Within r²SCAN, O interstitial in amorphous InGaZnO₄ (cooling rate 3 K/ps) (at a site where it rests at charge 0 as a peroxide ion, with O bonded to Ga at 2.02 Å, In at 2.22 Å, and O bonded to In at 2.16 Å, In at 2.24 Å) (remark: a learned potential made the glass; not checked against measurements, and a related check on crystals missed; a single hole may be bound too weakly; one site in one model) is found to have an effective electron correlation energy (U) of -0.20 eV.